First-principles data

With HLE17, we obtain for Fe3Ti2Zr in P4/mmm, no. 123 (remark: doubtful) a D(E) averaged from about 0.4 eV below to about 0.4 eV above EF of 0.613 states/eV per atom.
With LAK, we obtain for Al12CoFe in Amm2, no. 38 a D(E) averaged from about 0.4 eV below to about 0.4 eV above EF of 0.344 states/eV per atom.